crystal; symmetry; method; formation energy per atom [eV per atom]
La2ScN3; C2/m, No. 12; DFT-r2SCAN; -1.67